{"formula": "Zn2SSe", "sg": "I-42d", "xc": "PBEsol", "shear modulus (Hill average) [GPa]": 31.49, "Young's modulus (Hill average) [GPa]": 82.40, "elastic constant C11 [GPa]": 97.30, "elastic constant C12 [GPa]": 58.52, "elastic constant C13 [GPa]": 58.79}
{"formula": "LaBaO6I", "sg": "P312", "xc": "SevenNet-0 (machine-learned potential)", "shear modulus (Hill average) [GPa]": 26.99, "Young's modulus (Hill average) [GPa]": 71.28, "elastic constant C11 [GPa]": 145.2, "elastic constant C12 [GPa]": 89.91, "elastic constant C13 [GPa]": 38.11, "elastic constant C33 [GPa]": 61.55}
{"formula": "In4BN2As3", "sg": "R3m", "xc": "PET-OMAD-S (machine-learned potential)", "shear modulus (Hill average) [GPa]": 24.11, "Young's modulus (Hill average) [GPa]": 65.53, "elastic constant C11 [GPa]": 101.3, "elastic constant C12 [GPa]": 59.58, "elastic constant C13 [GPa]": 55.44, "elastic constant C33 [GPa]": 169.8}
{"formula": "AgNiCuAl", "sg": "Pmmm", "xc": "PET-OMat-S (machine-learned potential)", "shear modulus (Hill average) [GPa]": 50.63, "Young's modulus (Hill average) [GPa]": 135.0, "Poisson's ratio (Hill average)": 0.334, "longitudinal speed of sound in a polycrystal [km/s]": 5.055, "transverse speed of sound in a polycrystal [km/s]": 2.527, "elastic Debye temperature [K]": 354.8}
{"formula": "Mg3CdSe4", "sg": "I-42m", "xc": "MACE-MPA-0 (machine-learned potential)", "shear modulus (Hill average) [GPa]": 17.23, "Young's modulus (Hill average) [GPa]": 45.91, "elastic constant C11 [GPa]": 58.98, "elastic constant C12 [GPa]": 38.65, "elastic constant C13 [GPa]": 38.98, "elastic constant C33 [GPa]": 59.25}
{"formula": "Pt2TiSnSe8", "sg": "P2/m", "xc": "r2SCAN+rVV10", "shear modulus (Hill average) [GPa]": 20.09, "Young's modulus (Hill average) [GPa]": 50.68, "Poisson's ratio (Hill average)": 0.261}
{"formula": "MoCe2O6", "sg": "I-42m", "xc": "PET-OMat-S (machine-learned potential)", "shear modulus (Hill average) [GPa]": 17.31, "Young's modulus (Hill average) [GPa]": 48.79, "elastic constant C11 [GPa]": 105.7, "elastic constant C12 [GPa]": 69.76, "elastic constant C13 [GPa]": 79.76, "elastic constant C33 [GPa]": 164.7}
{"formula": "Y3PdZn2Al3", "sg": "P-62m", "xc": "SevenNet-l3i5 (machine-learned potential)", "shear modulus (Hill average) [GPa]": 26.19, "Young's modulus (Hill average) [GPa]": 70.61, "elastic constant C11 [GPa]": 107.2, "elastic constant C12 [GPa]": 60.08, "elastic constant C13 [GPa]": 64.52, "elastic constant C33 [GPa]": 105.9}
{"formula": "In3Cs2I2Br3", "sg": "C2/m", "xc": "SevenNet-0 (machine-learned potential)", "remark": "doubtful: it relaxed to a cell whose proportions differ from the given one's by over 8%", "shear modulus (Hill average) [GPa]": 3.05, "Young's modulus (Hill average) [GPa]": 8.15, "Poisson's ratio (Hill average)": 0.335, "longitudinal speed of sound in a polycrystal [km/s]": 1.762, "transverse speed of sound in a polycrystal [km/s]": 0.878, "elastic Debye temperature [K]": 81.69}
{"formula": "Ag2SbAsSe4", "sg": "Imma", "xc": "PET-MAD-S 1.6 (machine-learned potential)", "shear modulus (Hill average) [GPa]": 21.71, "Young's modulus (Hill average) [GPa]": 58.43, "Poisson's ratio (Hill average)": 0.346, "longitudinal speed of sound in a polycrystal [km/s]": 3.722, "transverse speed of sound in a polycrystal [km/s]": 1.807, "elastic Debye temperature [K]": 213.4}
{"formula": "PdB", "sg": "I4_1/amd", "xc": "r2SCAN", "remark": "doubtful: the cell is unstable against strain in DFT", "shear modulus (Hill average) [GPa]": 15.64, "Young's modulus (Hill average) [GPa]": 45.68, "elastic constant C11 [GPa]": 201.7, "elastic constant C12 [GPa]": 160.4, "elastic constant C13 [GPa]": 194.8, "elastic constant C33 [GPa]": 337.6}
{"formula": "MnHfSb", "sg": "P4/nmm", "xc": "MACE-MPA-0 (machine-learned potential)", "shear modulus (Hill average) [GPa]": 18.25, "Young's modulus (Hill average) [GPa]": 51.14, "elastic constant C11 [GPa]": 125.4, "elastic constant C12 [GPa]": 37.59, "elastic constant C13 [GPa]": 82.42, "elastic constant C33 [GPa]": 159.9}